Crystal & Symmetry & Case & Method & Remark & Result \\
\hline
tetragonal Sn5Ni5Ta4 & I-4, #82 & neutral point defect v_Sn (9-fold site), 28-atom supercell & DFT-HSE06 & - & calculated energy of the lowest unoccupied state relative to the highest occupied state 0.173 eV \\
tetragonal HgCuAgGeS4 & I-4, #82 & point defect Cl_S, 1 out of 16 & PBEsol+D3(BJ) & - & calculated energy of the lowest unoccupied state relative to the highest occupied state 0.000 eV \\
trigonal Sn3S4Se2 & P3m1, #156 & point defect Sb_Se (site 1 of 2), doped with 12.5% antimony & r²SCAN+D3(BJ) & doubtful: the moment doesn't fit the electron count, so bands are partly filled on this k-mesh & calculated energy of the lowest unoccupied state relative to the highest occupied state 0.000 eV \\
triclinic BiBr & P-1, #2 & point defect Sn_Bi (site 3 of 4), 1 out of 16 & HSE06+D3(BJ) & doubtful: the run may have ended in a false, metastable or unconverged electronic or spin state & calculated energy of the lowest unoccupied state relative to the highest occupied state 0.000 eV; total magnetization of the cell 0.500 μB; largest local magnetic moment (spin contribution) 0.164 μB \\
rhombohedral ZnHgSeTe & R3m, #160 & - & DFT (LDA) & - & calculated energy of the lowest unoccupied state relative to the highest occupied state 0.000 eV \\
rhombohedral Al6Ge5 & R-3c, #167 & point defect Au_Ge (6-fold site), 1 out of 20 & DFT-PBEsol & - & calculated energy of the lowest unoccupied state relative to the highest occupied state 0.000 eV \\
pyrite-type PbO2 & - & - & DFT-HSE06 & - & calculated energy of the lowest unoccupied state relative to the highest occupied state 0.000 eV \\
monoclinic AlGa7N5P3 & Pm, #6 & point defect C_N (site 1 of 5), 1 out of 10 & DFT-HSE06 & - & calculated energy of the lowest unoccupied state relative to the highest occupied state 0.000 eV \\